First-principles data

Crystal & Symmetry & System & Method & Remark & Result \\
\hline
VSn2S6 & P-3m1 & -2% uniaxial strain along [11-20] & PBE+D3(BJ) & - & unit-cell edge length a 3.541 Å; unit-cell parameter c 17.11 Å; crystal density 4.348 g/cm³; nearest-neighbor distance averaged over all atoms 2.495 Å; smallest first-neighbour distance of sulfur 2.410 Å; maximum first-shell S–neighbour separation r_max 2.556 Å \\
ordered Sc0.4In0.4Ga0.2N & Cm & - & PET-OMat-S+D3(BJ) (machine-learned potential) & - & formation energy -0.78 eV per atom \\
TaNb5C6 & P-6 & - & MACE-MPA-0 (machine-learned potential) & - & C44 78.93 GPa; VRH Poisson's ratio 0.362; longitudinal wave speed cL in a polycrystal 6.822 km/s; polycrystalline shear wave velocity 3.169 km/s; elastic Debye temperature θD 458.5 K \\
MoFeNi2 & Pmmm & +3% biaxial strain in the (001) plane, other dimensions held & PBEsol & - & density of states within about 0.4 eV of the Fermi energy 1.020 states/eV per atom; largest local spin magnetic moment μ_spin 2.381 Bohr magnetons; average in-plane stress (tensile positive) 14.52 GPa \\
HfSnSe4 & - & sheet & HSE06 & doubtful: the step to a band edge, which was taken from another method's bands, may not hold here & theoretical minimum direct band gap 0.995 eV \\
Mn2FePtZn4 & Pmmm & uniaxial strain ε = +2% along [100] & r²SCAN & - & volume per atom 13.9 Å^3/atom \\
SnSi5 & P3m1 & - & PET-OMat-S (machine-learned potential) & without LO-TO splitting & highest-frequency Γ mode without LO–TO splitting 477 1/cm \\
ZrTaC2 & R-3m & - & PBEsol & - & crystal density 10.47 g/cm³; nearest-neighbor distance averaged over all atoms 2.254 Å; unit-cell edge length a 3.209 Å; mean distance between the zirconium site and the 6 closest atoms 2.313 Å \\